Simulation summary

* Rh2Ni (space group P-3m1), (10-10) surface, 4.6 Å film: PBEsol total magnetic moment per atom 0.23 μ_B/atom